Simulation summary

When the surface reaction Al(N(CH3)2)3(ads) + TiCl4(ads) → Al(N(CH3)2)3Cl(ads) + TiCl3(ads) on Al-terminated γ-TiAl(110) is calculated with harmonic transition-state theory on rev-vdW-DF2 (remark: this method missed its lab check on barriers), the lg(k_f/s⁻¹) at 200 °C, site-normalised, unit coverages is 1.7, the lg(k_f/s⁻¹) at 300 °C, site-normalised, unit coverages is 3.8, the lg(k_f/s⁻¹) at 400 °C, site-normalised, unit coverages is 5.2 and the log₁₀(k_−1/s⁻¹), reverse step, per site with θ = 1 for each reacting adsorbate, T = 300 °C is 7.4. When rhombohedral cobaltous oxide (CoO) (No. 160) is calculated with r²SCAN+rVV10//rev-vdW-DF2 (remark: not checked against measurements; has imaginary modes; open d shells are described poorly without a U), the Δ_fH at T = 298 K, harmonic, referenced to Co(s) + O2(g) at p(O2) = 1 bar is -1.162 eV per atom. We ran LAK on r²SCAN geometries on an O atom (bonded to 1 In, 1 Ga and 2 Zn; 3.50 Å from the defect) at interstitial H (charge +1; as a hydroxyl; nearest metals Zn at 2.4 Å, Zn at 2.5 Å, In at 2.6 Å, Ga at 2.9 Å and In at 3.0 Å) in melt-quenched amorphous InGaZnO4 (quench rate 3 K/ps) (remark: such values missed their lab check; a learned potential made the glass; includes a lasting rearrangement of the glass) and found that its ¹⁷O quadrupole coupling constant (C_Q) is 3.89 MHz. We ran HSE06 on a near-interfacial V_Si center in a Si4O5N2-on-Si(001) stack (3.3 Å into the Si from interface 2, at a site bonded to 4 Si, Fermi level at the VBM of Si, against Si) (remark: one site in one model; includes a wider rearrangement of the stack; not converged with the cell's size; not checked against measurements) and found that its E_form(q = +2) is 2.79 eV. We ran r2SCAN on substitutional P on the Al sublattice at the Σ5 (310)/[001] STGB in θ-CuAl2 (substituting for Al 2.3 Å from the boundary plane, one solute atom per 0.91 nm²) (remark: not checked against measurements) and found that its segregation energy relative to a substitutional site in bulk CuAl2 (negative = favorable segregation) is 0.07 eV. We ran r²SCAN+rVV10 on NEt3 adsorbed on Ru(0001), with a full layer of H in fcc hollows (coverage 0.99 per nm², reacted: C6H16N (with H from the surface, unbound)) (remark: not checked against measurements; other products may be lower) and found that its reactive adsorption energy relative to the gas-phase molecule (negative = exothermic) is -0.82 eV. When boron-doped wurtzite AlN (4.17% of cation sites) (stress-free, one quasi-random Al46B2N48 cell) is calculated with HSE06 on r²SCAN+rVV10 geometries (remark: this method missed its lab check), the computed E_gap (counting any defect levels) is 5.7 eV. We ran LC-ωPBE-D3(BJ)/SMD//B3LYP-D4 on F⁻-mediated splitting of Si(OH)3-SnH3 (SiGeSn model cluster) at its Si–Sn bond under aqueous conditions (3 further explicit waters, etchant at 1 mol/L, associative path) (remark: this method missed its lab check; in ωB97M-V/SMD it lies below a neighboring minimum, so is no barrier from that side) and found that its Gibbs free energy of TS2 (Si–Sn bond cleavage) relative to the separated reactants at 25 °C is 36.5 kJ/mol. We ran PBE0-D3(BJ)//ωB97X-D3(BJ) on the gas-phase dissociative electron attachment e⁻ + Ti(iPr)Cl3 → Ti(iPr)Cl2 + Cl⁻ (remark: not checked against measurements) and found that its thermodynamic threshold energy at 0 K is 0.70 eV. When gaseous TiH (name: titanium monohydride) is calculated with ωB97M-V without VV10//ωB97X-D3(BJ) (remark: not checked against measurements), the isotropic static electronic polarizability is 15.3 Å³. When an O atom (neighbours Ga at 1.85 Å (which has 4 O), Zn at 1.95 Å (4 O), Zn at 2.05 Å (5 O), Zn at 2.07 Å (4 O); 2.57 Å from the defect) at interstitial H (charge -1; as H on metal; nearest metals Zn at 1.7 Å, Zn at 1.8 Å, In at 2.1 Å, In at 3.1 Å and In at 3.3 Å) in amorphous InGaZnO_x (In/Ga/Zn molar ratio 2/1/1) is calculated with HSE06 ΔSCF on r²SCAN geometries (remark: not checked against measurements; a learned potential made the glass; usually not the lowest form at this charge; without the cell's charged background, about 0.2 eV higher per unit of positive charge), the O 1s core-level shift (CLS) from the mean O binding energy in the pristine film is 0.22 eV. We ran harmonic transition-state theory on r²SCAN+rVV10//rev-vdW-DF2 on CH3C(CH3)N(ads) → CH3C(CH2)N(ads) + H(ads) on the Mo(321) surface (remark: the same calculation in rev-vdW-DF2 missed its lab check on barriers) and found that its log10 k_f(200 °C) in s⁻¹ is 13.0, its log10 k_f(300 °C) in s⁻¹ is 12.9, its log10 k_f(400 °C) in s⁻¹ is 12.8 and its log₁₀(k_−1/s⁻¹), reverse step, per site with θ = 1 for each reacting adsorbate, T = 300 °C is 4.4.